Simulation summary

SnSiO4 (Cmmm) (on the lattice of SnGeO4) was studied in DFT (PBEsol), where its θD from the mean sound velocity equals 653.5 K.
Within GFN1-xTB (tight binding), Ga6N5P (Cm) is found to have a θD from the mean sound velocity of 409.6 K.
Zn2HgCdS4 (P3m1) was studied in DFT (r2SCAN), where its θD from the mean sound velocity equals 245.6 K.
TlKBr2 (P-3m1) was studied in DFT (r2SCAN), where its θD from the mean sound velocity equals 123.0 K.
Within DFT (PBE), GaIn2PSb2 (Imm2) (remark: doubtful) is found to have a θD from the mean sound velocity of 230.0 K.
ZrTiPd2Sn2 (P-4m2) was studied in DFT (PBE), where its θD from the mean sound velocity equals 310.1 K.
Within r²SCAN+D4, Li3SI (R3) is found to have a θD from the mean sound velocity of 294.3 K.
In3PAs2 (Imm2) was studied in DFT (PBEsol) (remark: doubtful), where its θD from the mean sound velocity equals 244.6 K.
Within DFT (PBEsol), frohbergite (FeTe2) is found to have a θD from the mean sound velocity of 374.4 K.
InGa3As4 (Cm) was studied in MACE-MPA-0 (machine-learned potential), where its θD from the mean sound velocity equals 258.8 K.
Within DFT (PBE), MgFeCo2 (Fm-3m) is found to have a θD from the mean sound velocity of 449.1 K.
Within DFT (PBEsol), CdCl2 (Pnnm) (in the CaCl2 lattice) is found to have a θD from the mean sound velocity of 166.6 K.
Within PET-MAD-S 1.6 (machine-learned potential), Ga4AsPSb2 (Pm) is found to have a θD from the mean sound velocity of 303.3 K.
Within DFT (r2SCAN), CoRuMo2 (P4/mmm) is found to have a θD from the mean sound velocity of 473.5 K.
Within DFT (PBEsol), MgSiTa2O8 (P2) is found to have a θD from the mean sound velocity of 551.1 K.
GaInPAs (Pmm2) was studied in PET-OMat-S (machine-learned potential), where its θD from the mean sound velocity equals 298.6 K.
CuPt-ordered In0.5Ga0.5Sb (R3m) was studied in DFT (PBE) (remark: doubtful), where its θD from the mean sound velocity equals 209.4 K.
MgCdZnTe3 (P3m1) was studied in DFT (PBE), where its θD from the mean sound velocity equals 181.5 K.
Within PET-OMAD-S (machine-learned potential), In2Ga3Sb2As3 (Imm2) is found to have a θD from the mean sound velocity of 235.2 K.
ordered Sn1.5Ge1.5N4 (R-3m) was studied in DFT (PBE), where its θD from the mean sound velocity equals 608.9 K.
AlGaIn6N8 (Pm) was studied in SevenNet-l3i5+D3(BJ) (machine-learned potential), where its θD from the mean sound velocity equals 404.4 K.
AlGa2LuO6 (R3) was studied in DFT (PBE), where its θD from the mean sound velocity equals 518.2 K.
Within GFN1-xTB (tight binding), Al6P4SbAs (Cm) is found to have a θD from the mean sound velocity of 390.1 K.
K5PS4Cl2 (Amm2) was studied in DFT (PBE), where its θD from the mean sound velocity equals 195.1 K.
Within vdW-DF-cx, AlGa2As3 (I-4m2) is found to have a θD from the mean sound velocity of 340.0 K.
Within DFT (PBEsol), ZnHfO3 (R3c) is found to have a θD from the mean sound velocity of 452.2 K.
Experiment gives unstrained FeO (cubic, Fm-3m) a Debye temperature of 494 K (298 K, from elastic constants, Fe1-xO, velocity of sound). Within DFT-LDA, zincblende FeO (in the ZnO lattice) is found to have a θD from the mean sound velocity of 175.8 K.
Within DFT (PBE), MoVC2 (P4/mmm) is found to have a θD from the mean sound velocity of 799.6 K.
Within SevenNet-0 (machine-learned potential), InGa3Sb4 (Amm2) is found to have a θD from the mean sound velocity of 172.9 K.
Within SevenNet-0 (machine-learned potential), B5AlSb6 (Cm) is found to have a θD from the mean sound velocity of 295.5 K.
Within PET-MAD-S 1.6 (machine-learned potential), In3AsSb2 (Imm2) is found to have a θD from the mean sound velocity of 203.2 K.
HfZrN2 (P4/mmm) (on the lattice of HfTiN2) was studied in DFT (PBE), where its θD from the mean sound velocity equals 624.2 K.